{"compound": "Ta4Mo", "system": "(100) surface slab, parent-cubic {210} orientation, thickness of about 11 Å, with replacement of the outermost tantalum by zirconium", "method": "DFT (PBEsol)", "density of states within about 0.2 eV of the Fermi energy [states/eV per atom]": 1.188}
{"compound": "trigonal SrAu2Ga2Sn", "space_group": "P-3m1", "method": "HSE06 hybrid DFT", "density of states within about 0.2 eV of the Fermi energy [states/eV per atom]": 0.310}
{"compound": "tetragonal NbCu2", "space_group": "I4/mmm", "system": "(110)-oriented surface, film 9.6 angstroms in thickness", "method": "r2SCAN meta-GGA", "density of states within about 0.2 eV of the Fermi energy [states/eV per atom]": 0.716}
{"compound": "orthorhombic Ti2MoGe2Si4", "space_group": "C222", "system": "(001)-oriented surface, film 19.6 angstroms in thickness", "method": "HSEsol", "density of states within about 0.2 eV of the Fermi energy [states/eV per atom]": 0.439}
{"compound": "tetragonal cerium fluorosulfide", "space_group": "P4/nmm", "method": "DFT (PBEsol)", "remark": "doubtful", "density of states within about 0.2 eV of the Fermi energy [states/eV per atom]": 2.366}
{"compound": "monoclinic CoCu2Al4", "space_group": "C2/m", "system": "(100)-oriented surface, film 12.5 angstroms in thickness", "method": "DFT (PBEsol)", "density of states within about 0.2 eV of the Fermi energy [states/eV per atom]": 0.523}
{"compound": "tetragonal Co5CuGa4", "space_group": "P4/mmm", "method": "r2SCAN+rVV10", "density of states within about 0.2 eV of the Fermi energy [states/eV per atom]": 0.742, "spin polarization P close to the Fermi level [%]": -26.45, "largest local magnetic moment (spin contribution) [Bohr magnetons]": 1.115}
{"compound": "tetragonal Ca2LaZn3", "space_group": "P4/mmm", "system": "(101)-oriented surface, film 10.3 angstroms in thickness", "method": "r2SCAN meta-GGA", "density of states within about 0.2 eV of the Fermi energy [states/eV per atom]": 0.849}
{"compound": "Sr3Au2In7", "space_group": "C2/m", "system": "(100) surface, 15.0 Å film", "method": "r2SCAN meta-GGA", "remark": "doubtful", "density of states within about 0.2 eV of the Fermi energy [states/eV per atom]": 0.454}
{"compound": "UPt", "space_group": "R-3m", "system": "(11-20) surface, 4.3 Å film", "method": "HSE06 hybrid DFT", "density of states within about 0.2 eV of the Fermi energy [states/eV per atom]": 0.685, "spin polarization P close to the Fermi level [%]": -6.89, "largest local magnetic moment (spin contribution) [Bohr magnetons]": 2.141}
{"compound": "hexagonal Hf6PtSe2", "space_group": "P-62m", "system": "(10-10)-oriented surface, film 12.8 angstroms in thickness", "method": "DFT (PBEsol)", "density of states within about 0.2 eV of the Fermi energy [states/eV per atom]": 0.803}
{"compound": "tetragonal LaCoGe3", "space_group": "I4mm", "method": "HSE06 hybrid DFT", "density of states within about 0.2 eV of the Fermi energy [states/eV per atom]": 0.277}
{"compound": "tetragonal CaCoNiGe2", "space_group": "I-4m2", "system": "(100)-oriented surface, film 5.9 angstroms in thickness", "method": "HSE06 hybrid DFT", "density of states within about 0.2 eV of the Fermi energy [states/eV per atom]": 0.327, "spin polarization P close to the Fermi level [%]": -8.47, "largest local magnetic moment (spin contribution) [Bohr magnetons]": 1.784}
{"compound": "LaZrPd2Sb2", "system": "(11-20) surface slab, film thickness ~9 Å, plane indexed on the ordered lattice, Ce replacing the outermost La atoms", "method": "r2SCAN meta-GGA", "density of states within about 0.2 eV of the Fermi energy [states/eV per atom]": 0.398, "spin polarization P close to the Fermi level [%]": 64.08, "largest local magnetic moment (spin contribution) [Bohr magnetons]": 1.233}
{"compound": "hexagonal Mg3NiIn3Ge2", "space_group": "P-62m", "system": "(10-10)-oriented surface, film 6.3 angstroms in thickness", "method": "r2SCAN meta-GGA", "density of states within about 0.2 eV of the Fermi energy [states/eV per atom]": 0.453}
{"compound": "orthorhombic HfTi2Sb", "space_group": "Cmcm", "system": "(001)-oriented surface, film 7.8 angstroms in thickness", "method": "r2SCAN+SOC", "density of states within about 0.2 eV of the Fermi energy [states/eV per atom]": 1.221}
{"compound": "monoclinic V5Pd", "space_group": "C2/m", "system": "(100)-oriented surface, film 8.9 angstroms in thickness", "method": "r2SCAN+D3(BJ)", "density of states within about 0.2 eV of the Fermi energy [states/eV per atom]": 0.971}
{"compound": "tetragonal ScHfP2", "space_group": "I41/amd", "system": "(110)-oriented surface, film 9.2 angstroms in thickness", "method": "DFT-LDA", "density of states within about 0.2 eV of the Fermi energy [states/eV per atom]": 0.360}
{"compound": "Ti2Al", "space_group": "Pnma", "system": "(001) surface, 12.6 Å film", "method": "HSE06 hybrid DFT", "density of states within about 0.2 eV of the Fermi energy [states/eV per atom]": 0.545}
{"compound": "tetragonal Ni3GeSe4", "space_group": "I-42m", "system": "(100)-oriented surface, film 8.1 angstroms in thickness", "method": "DFT (PBEsol)", "density of states within about 0.2 eV of the Fermi energy [states/eV per atom]": 0.711}
{"compound": "HfZr2NbN4", "space_group": "R3m", "system": "(11-20) surface, 6.4 Å film", "method": "DFT (PBEsol)", "density of states within about 0.2 eV of the Fermi energy [states/eV per atom]": 0.478}
{"compound": "rhombohedral Mg4PdZn2", "space_group": "R-3m", "system": "(0001)-oriented surface, film 21.6 angstroms in thickness", "method": "BEEF-vdW", "density of states within about 0.2 eV of the Fermi energy [states/eV per atom]": 0.369}
{"compound": "cubic Pd6Ag2B", "space_group": "Fm-3m", "method": "HSE06 hybrid DFT", "density of states within about 0.2 eV of the Fermi energy [states/eV per atom]": 0.232}
{"compound": "tetragonal ZrTiSi", "space_group": "I4/mmm", "system": "(001)-oriented surface, film 14.7 angstroms in thickness", "method": "HSE06 hybrid DFT", "density of states within about 0.2 eV of the Fermi energy [states/eV per atom]": 0.712}
{"compound": "cubic Fr2TaCl6", "space_group": "Fm-3m", "method": "r2SCAN-L", "density of states within about 0.2 eV of the Fermi energy [states/eV per atom]": 1.376}
{"compound": "L10 AuCu", "space_group": "P4/mmm", "system": "(101) surface, 15.5 Å film", "method": "r2SCAN meta-GGA", "remark": "doubtful", "density of states within about 0.2 eV of the Fermi energy [states/eV per atom]": 0.286}
{"compound": "Cs2IrFCl5", "space_group": "I4mm", "system": "(100) surface, 7.1 Å film", "method": "DFT (PBEsol)", "density of states within about 0.2 eV of the Fermi energy [states/eV per atom]": 0.808, "spin polarization P close to the Fermi level [%]": -87.99, "largest local magnetic moment (spin contribution) [Bohr magnetons]": 0.483}
{"compound": "monoclinic CoAu3Cu2Sn6", "space_group": "C2/m", "system": "(100)-oriented surface, film 19.4 angstroms in thickness", "method": "r2SCAN meta-GGA", "density of states within about 0.2 eV of the Fermi energy [states/eV per atom]": 0.448}
{"compound": "Zr2PdNi2", "system": "(100) surface slab, film thickness ~10 Å, plane indexed on the ordered lattice, Au replacing the outermost Ni atoms", "method": "BEEF-vdW", "density of states within about 0.2 eV of the Fermi energy [states/eV per atom]": 0.786}
{"compound": "orthorhombic Zr3AlN", "space_group": "Cmcm", "system": "(110)-oriented surface, film 12.8 angstroms in thickness", "method": "BEEF-vdW", "density of states within about 0.2 eV of the Fermi energy [states/eV per atom]": 0.798}
{"compound": "hexagonal BaAuSn", "space_group": "P-6m2", "system": "(11-20)-oriented surface, film 9.8 angstroms in thickness", "method": "r2SCAN meta-GGA", "density of states within about 0.2 eV of the Fermi energy [states/eV per atom]": 0.874}
{"compound": "orthorhombic MgSn2Sb2", "space_group": "Cmc21", "method": "r2SCAN meta-GGA", "remark": "doubtful", "density of states within about 0.2 eV of the Fermi energy [states/eV per atom]": 0.153}